First-principles data

Within PBEsol, B33 ZrNi [Cmcm, no. 63] is found to have a DOS within ~0.2 eV of EF of 0.704 states/eV per atom and a ⟨vF⟩ of 3.106 10⁵ m/s. Within PBEsol, Cr1 Ge2 Sc1 [Cmcm, no. 63] (in the YCrGe2 lattice) is found to have an average nearest-neighbor distance of 2.571 Å and a ⟨d⟩ from the Sc site to its 15 NNs of 3.306 Å. Ge1 O6 Si2 [C2, no. 5] (+0.8% biaxial strain parallel to (010)) was studied in HSE06@PBE, where its computed Eg equals 6.4 eV. Within PBEsol, Ga7 P4 Sb3 [Cm, no. 8] (Cm-ordered, unlike-pair fraction 48%) (remark: doubtful: it includes the strain energy of another functional's geometry) is found to have an E_f of -0.2 eV per atom. F6 K1 Mg2 Rb1 [Fm-3m, no. 225] was studied in r2SCAN, where its conduction-band effective mass equals 0.50 mₑ. Within PET-OMAD-S (machine-learned potential), ZnAl [R-3m] (+3% biaxial strain in the (0001) plane, other dimensions held) is found to have a lowest ω_opt(Γ) (< 0 if imaginary) of 144.2 cm⁻¹. Within GLLB-SC, Al1 Nb1 O4 [P-4m2, no. 115] (at 20 gigapascals) is found to have a computed Eg of 4.5 eV. C2 Ge1 Si3 [P3m1, no. 156] was studied in PET-MAD-S 1.6 (machine-learned potential), where its compression modulus equals 148 GPa.